formula  symmetry  theory  result
TiFeNiPt  Pmmm  r2SCAN + spin-orbit coupling  MAE density 0.83 MJ/m³; E_MAE 0.27 meV per magnetic atom; magnetic anisotropy field HK 4.9 T; κ (magnetic hardness) 2.42; upper limit of the energy product 35 kJ/m³; spin magnetization μ₀M 0.42 T
Na4Ce3NpS8  R-3m  r2SCAN shifted to the HSE06 gap  zero-frequency electronic refractive index 2.22; optical permittivity ε_opt 4.95; n at 589 nm 2.49; Δn (long-wavelength limit) 0.207; Δn at 589 nm 0.435; threshold energy for direct absorption of 1 per micrometer 2.05 eV
LaHO  P4/nmm  r2SCAN  electric field gradient (EFG) Vzz at oxygen nuclei -0.43 ×10²¹ V/m²; asymmetry parameter of the electric field gradient at O 0.20; O quadrupolar coupling constant CQ (absolute value) 0.264 MHz; maximum oxygen nuclear quadrupole resonance (NQR) frequency 0.078 MHz; electric field gradient (EFG) Vzz at hydrogen nuclei -0.066 ×10²¹ V/m²; asymmetry parameter of the electric field gradient at H 0.39
La4Ir2Ge  I-42d  r2SCAN  Drude plasma frequency 1.47 eV; root mean square (RMS) electron velocity on the Fermi surface 1.71 ×10⁵ m/s; ρ0λ product 42.2 ×10⁻¹⁶ Ω m²; ħω_p,min 1.28 eV; max. plasma freq. 1.55 eV; ρλ product along the best axis 37.7 ×10⁻¹⁶ Ω m²
RbPd2F5  Imma  r2SCAN  electric field gradient (EFG) Vzz at rubidium nuclei -3.37 ×10²¹ V/m²; asymmetry parameter of the electric field gradient at Rb 0.75; Rb quadrupolar coupling constant CQ (absolute value) 10.9 MHz; maximum rubidium nuclear quadrupole resonance (NQR) frequency 5.92 MHz
YNb2O5N  P1  r2SCAN  average volume per atom 12.3 Å3/atom
TiMnFeGa  F-43m  r2SCAN  imaginary dielectric function ε2 (interband only) at 0.5 eV 43; imaginary dielectric function ε2 (interband only) at 0.75 eV 41; imaginary dielectric function ε2 (interband only) at 1 eV 29; imaginary dielectric function ε2 (interband only) at 1.25 eV 18; imaginary dielectric function ε2 (interband only) at 1.5 eV 28; imaginary dielectric function ε2 (interband only) at 2 eV 19
La3Mg7Ir4  C2/m  r2SCAN  elastic stiffness constant C44 41.8 GPa; elastic stiffness constant C55 25.7 GPa; elastic stiffness constant C66 32.3 GPa; elastic stiffness constant C15 -2.0 GPa; elastic stiffness constant C25 2.2 GPa; elastic stiffness constant C35 -3.1 GPa
NdS2  P4/nmm  r2SCAN  absorption cross section per unit volume of a small sphere in water from 400 to 700 nm 27 μm²/μm³; absorption cross section per unit volume of a small sphere in water from 700 to 1350 nm 5.3 μm²/μm³
KTl2CuCl5  I4cm  r2SCAN+U+rVV10  electron occupation of the 3p subshell per potassium atom 6.0; DOS-weighted average of E − E_VBM over occupied K 3p states -12.38 eV; electron occupation of the 6s subshell per thallium atom 1.9; DOS-weighted average of E − E_VBM over occupied Tl 6s states -3.19 eV; electron occupation of the 6p subshell per thallium atom 0.9; electron occupation of the 3d subshell per copper atom 9.4
HfCuSi2  P4/nmm  r2SCAN  imaginary dielectric function ε2 (interband only) at 3 eV 15; imaginary dielectric function ε2 (interband only) at 5 eV 13
CsAgSe  Cmcm  r2SCAN+rVV10  electron mass parallel to the c-axis 0.38 m_0; me* along a 0.63 m_0; electron effective mass along b 0.64 m_0
Rb2Ag2TiSe4  C222  r2SCAN+rVV10  avg. Bader vol. (Rb) 28.4 Å^3; avg. Bader vol. (Ag) 23.0 Å^3; avg. Bader vol. (Ti) 10.7 Å^3; avg. Bader vol. (Se) 35.3 Å^3
MgGeF6  P312  r2SCAN  DOS effective mass md* of the conduction band 0.62 m_0; effective density of states for electrons at T = 300 K 1.2e+19 per cm³; hole effective mass 13 m_0; effective hole mass for density of states calculations 29 m_0; valence-band effective DOS at 300 K 4e+21 per cm³; energy separation between the two highest valence bands 0.00 eV
SrRh2GaGe  P4/nmm  r2SCAN  real part of the relative permittivity at 633 nm -4.6; imaginary part of the relative permittivity at 633 nm 15
KRhUS3  Cmcm  r2SCAN  average K Bader charge 0.83 e; average Rh Bader charge 0.03 e; average U Bader charge 1.98 e; average S Bader charge -0.95 e